DFT results

- KPt4Cu [P-6m2]: r2SCAN bulk modulus B0 150 GPa